{"compound": "gas-phase dissociative electron attachment e⁻ + tBuNH2 → (CH3)2CNH2⁻ + CH3", "system": "parent molecule: tert-butylamine", "method": "ωB97M-V//ωB97X-D3(BJ)", "remark": "not checked against measurements", "thermochemical threshold E_th(0 K) [eV]": 3.76}
{"compound": "appearance of Br⁺ from gaseous SiHBrI under electron impact (co-products: SiHI + 2 e⁻)", "method": "PBE0-D3(BJ)//ωB97X-D3(BJ)", "remark": "not checked against measurements", "thermochemical threshold E_th(0 K) [eV]": 14.58}
{"compound": "the gas-phase dissociative ionization e⁻ + WF3(OH) → WF2(OH)⁺ + F + 2 e⁻", "method": "PBE0-D3(BJ)//ωB97X-D3(BJ)", "remark": "not checked against measurements; a ground state's spin is unsure", "thermochemical threshold E_th(0 K) [eV]": 13.01}
{"compound": "gas-phase dissociative ionization e⁻ + SiMe(NC4H8) → SiMe + NC4H8⁺ (rearranged) + 2 e⁻", "system": "ligand: pyrrolidino", "method": "r2SCAN-D4//ωB97X-D3(BJ)", "remark": "not checked against measurements", "thermochemical threshold E_th(0 K) [eV]": 9.14}